Computed values

Formula; Case; Method; Remark; Result
In-Ga-Zn oxide (amorphous, 1:1:2 metal atomic ratio); "O atom (bonded to 3 In and 1 Zn; 3.08 Å from the defect) at an O vacancy holding one H (charge -1; as H on metal; the missing O was bonded to 1 In and 2 Zn; nearest metals Zn at 1.9 Å, Zn at 2.3 Å, Zn at 2.9 Å, In at 2.9 Å and Zn at 3.3 Å)"; DFT-r2SCAN; "not checked against measurements; a learned potential made the glass; it may ionize in a larger cell; metals trap two of the electrons, and in HSE06 such forms are almost never as stable as charge +1; includes a lasting rearrangement of the glass; without the cell's charged background, about 0.2 eV higher per unit of positive charge; with the core hole its sign may differ"; "initial-state O 1s binding-energy shift (relative to its element's mean in the defect-free film) 0.29 eV; initial-state O 1s binding-energy shift (relative to the same atom without the defect) 0.44 eV"
gaseous BaH; name: barium monohydride; ωB97X-D3(BJ); -; "zero-point energy 0.073 eV; harmonic wavenumber 1175 cm-1"